DFT results

orthorhombic CsPbBr3 [Pnma] (+0.8% uniaxial strain along [010]) was studied in PET-MAD-S 1.6 (machine-learned potential), where its energy relative to the unstrained cell equals 0.145 meV/atom and its uniaxial stress, positive in tension equals 0.153 GPa. Within DFT-PBEsol, monoclinic F4SbTl [C2] ((001) biaxial strain, ε∥ = +2%, ε⊥ = 0) (remark: doubtful: it relaxed to a cell whose proportions differ from the given one's by over 8%) is found to have an energy relative to the unstrained cell of 1.403 meV/atom and a mean in-plane stress, positive in tension of 0.531 GPa. Within DFT-PBEsol, trigonal AuInNiSn [P3m1] ((11-20) biaxial strain, ε = +1.5%) (remark: doubtful) is found to have an energy relative to the unstrained cell of 3.447 meV/atom. Within DFT (LDA), tetragonal CsH2NaPd [I4mm] ((001) biaxial strain, ε = -1.5%) is found to have an energy relative to the unstrained cell of 1.276 meV/atom and a mean in-plane stress, positive in tension of -0.690 GPa. rhombohedral Mg5O6Zn [R32] ((0001) biaxial strain, ε = +1%) was studied in PET-OMat-S (machine-learned potential), where its energy relative to the unstrained cell equals 1.574 meV/atom and its mean in-plane stress, positive in tension equals 2.144 GPa. monoclinic Ga3InP2Sb2 [Pm] (uniaxially strained by -3% along [100]) was studied in SevenNet-l3i5 (machine-learned potential), where its energy relative to the unstrained cell equals 5.614 meV/atom and its uniaxial stress, positive in tension equals -2.277 GPa. trigonal Cl6CsSnY [P312] ((0001) biaxial strain, ε = -0.75%) was studied in PET-OMAD-S (machine-learned potential), where its energy relative to the unstrained cell equals 0.342 meV/atom and its mean in-plane stress, positive in tension equals -0.190 GPa. zinc-blende mercury(II) telluride (uniaxially strained by +2% along [111]) was studied in r2SCAN+rVV10, where its energy relative to the unstrained cell equals 2.194 meV/atom and its uniaxial stress, positive in tension equals 1.036 GPa. Within DFT-r2SCAN, orthorhombic aluminum(III) oxide [Cmc2_1] ((001) biaxial strain, ε = +1%) is found to have an energy relative to the unstrained cell of 1.857 meV/atom and a mean in-plane stress, positive in tension of 2.515 GPa. Within PET-MAD-S 1.6 (machine-learned potential), Mg2Zn2S3Se [Pm] (+1.6% uniaxial strain along [010], other dimensions held) is found to have an energy relative to the unstrained cell of 1.678 meV/atom and a uniaxial stress, positive in tension of 1.523 GPa. trigonal CaSn2 [P-3m1] (uniaxially strained by +4.5% along [11-20]) was studied in DFT-HSE06, where its energy relative to the unstrained cell equals 7.508 meV/atom and its uniaxial stress, positive in tension equals 1.845 GPa. monoclinic Ga4O7Sr [C2/c] (uniaxially strained by +1.6% along [001]) was studied in MACE-MPA-0+D3(BJ) (machine-learned potential), where its energy relative to the unstrained cell equals 1.422 meV/atom and its uniaxial stress, positive in tension equals 1.961 GPa. monoclinic AlAs3NSb3 [Cm] ((001) biaxial strain, ε = +3%) was studied in SOGGA, where its energy relative to the unstrained cell equals 8.863 meV/atom and its mean in-plane stress, positive in tension equals 1.994 GPa. Within SG4, hexagonal As2BaCa [P-6m2] (uniaxially strained by -1% along [1-100]) is found to have an energy relative to the unstrained cell of 0.552 meV/atom and a uniaxial stress, positive in tension of -0.546 GPa. Within PET-OMat-S (machine-learned potential), tetragonal Ge3Si5 [P-4m2] ((110) biaxial strain, ε = +2.4%) is found to have an energy relative to the unstrained cell of 10.48 meV/atom and a mean in-plane stress, positive in tension of 3.200 GPa. trigonal AsIn4N3 [P3m1] (uniaxially strained by -1.2% along [0001]) was studied in HISS, where its energy relative to the unstrained cell equals 1.526 meV/atom and its uniaxial stress, positive in tension equals -2.264 GPa. Within PET-MAD-S 1.6 (machine-learned potential), cubic MgNi2Zr [Fm-3m] (+2.25% shear deformation between [001] and [110]) is found to have an energy relative to the unstrained cell of 1.175 meV/atom and a shear stress of 1.140 GPa. tetragonal Al2As2GaP [I-4m2] ((001) biaxial strain, ε∥ = +3.6%, ε⊥ = 0) was studied in GFN1-xTB (tight binding), where its energy relative to the unstrained cell equals 23.22 meV/atom and its mean in-plane stress, positive in tension equals 4.281 GPa. Within MACE-MPA-0 (machine-learned potential), tetragonal Ge2La2NbTi [P-4m2] ((001) biaxial strain, ε = -1%) is found to have an energy relative to the unstrained cell of 1.763 meV/atom and a mean in-plane stress, positive in tension of -1.237 GPa. Within PET-MAD-S 1.6 (machine-learned potential), TiMoCu [P4/nmm] (-1.5% biaxial strain in the (100) plane) is found to have an energy relative to the unstrained cell of 4.739 meV/atom and a mean in-plane stress, positive in tension of -3.498 GPa. Within DFT-PBEsol, monoclinic calcium metavanadate [C2/m] (uniaxially strained by -1% along [001]) is found to have an energy relative to the unstrained cell of 0.432 meV/atom and a uniaxial stress, positive in tension of -0.370 GPa. Within DFT-PBEsol, Pb3Sn3S2Se4 [P-3m1] (+2.25% uniaxial strain along [1-100], other dimensions held) is found to have an energy relative to the unstrained cell of 3.819 meV/atom and a uniaxial stress, positive in tension of 2.013 GPa. Within optB88-vdW, Cs2HfCl4Br2 [C2/m] (+2% biaxial strain in the (100) plane) is found to have an energy relative to the unstrained cell of 2.461 meV/atom and a mean in-plane stress, positive in tension of 0.583 GPa. tetragonal CoNi5 [P4/mmm] (uniaxially strained by -0.8% along [110]) was studied in MACE-MPA-0 (machine-learned potential), where its energy relative to the unstrained cell equals 0.360 meV/atom and its uniaxial stress, positive in tension equals -1.304 GPa. tetragonal Bi2Na2O2SSe [P4mm] (uniaxially strained by +1.5% along [001], zero transverse strain) was studied in DFT-PBEsol, where its energy relative to the unstrained cell equals 1.175 meV/atom and its uniaxial stress, positive in tension equals 1.324 GPa. BeCd3S4 [P-43m] (+1% biaxial strain in the (001) plane) was studied in DFT-PBEsol, where its energy relative to the unstrained cell equals 0.836 meV/atom and its mean in-plane stress, positive in tension equals 0.684 GPa. α-trisilicon tetranitride (+4.5% shear deformation between [0001] and [11-20]) was studied in DFT-r2SCAN, where its energy relative to the unstrained cell equals 9.061 meV/atom and its shear stress equals 6.194 GPa. Within rigid-ion Morse (force field), orthorhombic BaCaO4Sr2 [Cmmm] ((001) biaxial strain, ε∥ = -2.4%, ε⊥ = 0) is found to have an energy relative to the unstrained cell of 12.20 meV/atom and a mean in-plane stress, positive in tension of -5.127 GPa. wurtzite beryllium selenide (+3% shear deformation between [1-100] and [11-20]) was studied in GFN1-xTB (tight binding), where its energy relative to the unstrained cell equals 3.327 meV/atom and its shear stress equals 2.086 GPa. BSe [R-3m] (+1% biaxial strain in the (0001) plane) was studied in r2SCAN+rVV10, where its energy relative to the unstrained cell equals 2.797 meV/atom and its mean in-plane stress, positive in tension equals 2.768 GPa. Within BEEF-vdW, monoclinic Al2As3PSr3 [C2] (uniaxially strained by +2.4% along [100]) is found to have an energy relative to the unstrained cell of 3.173 meV/atom and a uniaxial stress, positive in tension of 1.559 GPa. Within MACE-MPA-0 (machine-learned potential), SrCO3 [R3m] (-0.75% biaxial strain in the (11-20) plane) is found to have an energy relative to the unstrained cell of 0.462 meV/atom and a mean in-plane stress, positive in tension of -0.733 GPa.